C10H18O4Sn2 (space group P-1); r2SCAN+rVV10; elastic stiffness C45: 6.8 GPa; elastic stiffness C46: 2.1 GPa; elastic stiffness C56: 4.6 GPa
La6AlGe2 (space group Immm); r2SCAN; elastic stiffness C44: 28.9 GPa; elastic stiffness C55: 24.9 GPa; elastic stiffness C66: 23.8 GPa
SnZn2Zr (space group P4/mmm); r2SCAN; elastic stiffness C11: 192 GPa; elastic stiffness C12: 74.9 GPa; elastic stiffness C13: 55.2 GPa; elastic stiffness C33: 173 GPa; elastic stiffness C44: 63.4 GPa; elastic stiffness C66: 65.3 GPa
CoMn3P4O16 (space group Pm); r2SCAN+U; elastic stiffness C46: -2.3 GPa
CrB-type NbB; r2SCAN; elastic stiffness C44: 199 GPa; elastic stiffness C55: 254 GPa; elastic stiffness C66: 218 GPa
CaCu5-type LaCu5 (space group P6/mmm); r2SCAN; elastic stiffness C11: 146 GPa; elastic stiffness C12: 84.9 GPa; elastic stiffness C13: 88.6 GPa; elastic stiffness C33: 158 GPa; elastic stiffness C44: 30.2 GPa
ZnSrBaO3 (space group Cmcm); r2SCAN (remark: elastically unstable); elastic stiffness C11: 168 GPa; elastic stiffness C12: 50.5 GPa; elastic stiffness C13: 35.5 GPa; elastic stiffness C22: 110 GPa; elastic stiffness C23: 18.7 GPa; elastic stiffness C33: 56.3 GPa
C6H11O5N (space group P1); r2SCAN+rVV10; elastic stiffness C44: 9.6 GPa; elastic stiffness C55: 7.7 GPa; elastic stiffness C66: 11.2 GPa; elastic stiffness C14: -3.5 GPa; elastic stiffness C15: -2.4 GPa; elastic stiffness C16: 0.2 GPa